DFT results

Task: estimate the r2SCAN result for a Si dangling bond (backed by two C and one O) near the interface of SiO2 on 3C-SiC(001) (0.7 Å into the 3C-SiC from interface 1, Fermi level at the VBM of 3C-SiC, against H2 molecules) (remark: one site in one model; not checked against measurements).
Answer: formation energy of the defect in charge state +1 relative to the same site passivated by hydrogen 0.46 eV, formation energy of the defect in charge state 0 relative to the same site passivated by hydrogen 1.45 eV and formation energy of the defect in charge state -1 relative to the same site passivated by hydrogen 3.95 eV